Calculated properties

LC-ωPBE-D3(BJ)/SMD//B3LYP-D4 run on Ge–Si bond oxidation by peracetic acid in water (GeHF₂–SiH₃ cluster model of SiGe), 3 additional explicit water molecules, 1 M etchant, stepwise oxidation (remark: this method missed its lab check; in ωB97M-V/SMD it lies below a neighboring minimum, so is no barrier from that side) finished: ΔG‡(TS1) vs. separated reactants (Si–O formation + H transfer, 25 °C) = 71.5 kJ mol⁻¹
harmonic transition-state theory on optB88-vdW//rev-vdW-DF2 run on the reaction HCO* → CO* + H* on Ru/Si-terminated CsCl-type RuSi(110) (remark: the same calculation in rev-vdW-DF2 missed its lab check on barriers; the saddle is mainly another motion than the bond's breaking) finished: log10(k_f/s⁻¹) at 200 °C = 10.1, log10(k_f/s⁻¹) at 300 °C = 10.7, log10(k_f/s⁻¹) at 400 °C = 11.2, base-10 logarithm of the per-site reverse rate constant in s⁻¹ at 300 °C and unit coverages = 0.7